r²SCAN on r²SCAN+rVV10 geometries gives a surface Ni atom (bonded to 6 Al and 4 Ni, and to P of the adsorbate; 0.1 Å above the adsorbate-free surface's top heavy atom) beside intact adsorbed PCl3 on clean NiAl(110) (at a coverage of 1.08/nm²) (remark: at best metastable, as a reacted form is lower) a Bader charge on Ni in the ground state of -1.38 e and a final-state Bader charge of Ni, including the core-hole charge of -0.66 e.
r²SCAN on r²SCAN+rVV10 geometries predicts that a surface Ni atom (bonded to 5 Si, and to Ta of the adsorbate; level with the adsorbate-free surface's top heavy atom) beside intact adsorbed TaCl5 on pristine (010) facet of Pnma NiSi (smallest lattice constant b) (at a coverage of 0.89/nm²) (remark: the thin slab distorts; the surface is metastable, as it has a lower form; at best metastable, as a reacted form is lower) has a Bader charge on Ni in the ground state of -0.48 e and a final-state Bader charge of Ni, including the core-hole charge of -0.14 e.